First-principles data

According to PBEsol, a two-dimensional (2D) nanosheet of GeSb2SeTe3 (uniaxially strained in-plane by +3.6%, normal to a shortest lattice vector, remaining dimensions unchanged) (remark: doubtful) has an ionisation energy of 5.75 eV.